Computed values

Within PBEsol ΔSCF on r²SCAN+rVV10 geometries, a surface Co atom (bonded to 9 Co, and to O of the adsorbate; 0.1 Å above the adsorbate-free surface's top heavy atom; one of 6 alike) beside reacted O2 (split into 2 × O (on Co)) on bare Co(0001) slab (coverage = 1.19/nm2) (remark: its calibration, in a metal, may not carry over; other products may be lower; about the mean of a spin-split line) is found to have a binding energy of the Co 2p3/2 photoemission line (zero at the Fermi level, calibrated using one measured line) of 778.37 eV.
Within PBEsol ΔSCF on r²SCAN+rVV10 geometries, a surface Co atom (bonded to 7 Si, and to B of the adsorbate; 0.6 Å below the adsorbate-free surface's top heavy atom) beside intact adsorbed BCl3 on adsorbate-free (111) surface of CoSi₂ with Si/Co/Si as its top three atomic layers (coverage = 0.91/nm2) (remark: its lab check passed, but had no case like this; its calibration, in a metal, may not carry over; at best metastable, as a reacted form is lower) is found to have a binding energy of the Co 2p3/2 photoemission line (zero at the Fermi level, calibrated using one measured line) of 778.93 eV.